Q: What does rVV10 give for trigonal ZrP2O6F2 in P-3m1 (+3% biaxial strain in the (0001) plane, other dimensions held)?
A: The ΔE vs. the undeformed cell is 16.25 meV/atom and the mean biaxial stress (tension positive) is 5.948 GPa.

Task: estimate the GGA-PBEsol result for rhombohedral Ti2C (dititanium carbide) in R-3m.
Answer: elastic-constant Debye temperature TD 590.0 K

Q: What does GGA-PBEsol give for tetragonal VIr2Rh in P4/mmm (+2% biaxial strain in the (110) plane, other dimensions held)?
A: The minimum optical phonon frequency ω_min at the Γ point (imaginary modes negative) is 73.79 1/cm.

Task: estimate the r²SCAN result for Li3PTeSe3 in Cm (+0.75% biaxial strain in the (100) plane).
Answer: longest Te–neighbour distance in the first coordination sphere 2.962 angstrom and out-of-plane strain ε⊥ for the (100) orientation -0.494 %

Q: What does PBEsol0+SOC give for tetragonal CsRbCd2P2 in P4mm (+1.6% biaxial strain in the (001) plane, other dimensions held) (remark: without LO-TO splitting)?
A: The highest phonon wavenumber at q = 0 (without LO–TO splitting) is 248 1/cm.

Q: What does GGA-PBEsol give for BaMg4Ga2Si in P4/mmm?
A: The N(E) within ~0.2 eV of EF is 0.337 states/eV per atom.

Task: estimate the DFT-LDA result for KTlO2 in P-3m1.
Answer: CBM effective mass 0.30 m0

Task: estimate the DFT-LDA result for Bi4Sb2S3 in P-3m1.
Answer: minimum optical phonon frequency ω_min at the Γ point (imaginary modes negative) -39.41 1/cm

Q: What does GGA-PBEsol give for IrCu in R-3m (remark: without LO-TO splitting)?
A: The highest phonon wavenumber at q = 0 (without LO–TO splitting) is 265 1/cm.

Q: What does GGA-PBEsol give for hexagonal Cs3AgTe in P6_3/m (-1% uniaxial strain along [0001])?
A: The computed band gap Eg is 0.00 eV.

Q: What does HSE give for orthorhombic NbGa in Cmcm (-1% biaxial strain in the (010) plane)?
A: The minimum optical phonon frequency ω_min at the Γ point (imaginary modes negative) is 87.17 1/cm.

Q: What does r²SCAN give for SrAgAsO4 in Cmcm (remark: without LO-TO splitting)?
A: The highest phonon wavenumber at q = 0 (without LO–TO splitting) is 835 1/cm.

Task: estimate the GGA-PBEsol result for tetragonal Ag2ZnGeTe4 in I-42m.
Answer: E_f -0.10 eV per atom

Task: estimate the PET-MAD-S 1.6 (machine-learned potential) result for niobium gallium carbide MAX phase in P6_3/mmc (+2.4% biaxial strain in the (11-20) plane, other dimensions held).
Answer: minimum optical phonon frequency ω_min at the Γ point (imaginary modes negative) 70.72 1/cm

Q: What does AM05 give for orthorhombic Ru3CoNi2 in Pmmm (remark: doubtful: it includes the strain energy of another functional's geometry)?
A: The E_f is 0.17 eV per atom.

Q: What does DFT-LDA give for rhombohedral SrCaZrPbO6 in R3 (+1.6% uniaxial strain along [1-100], other dimensions held)?
A: The computed minimum direct energy gap is 2.424 eV.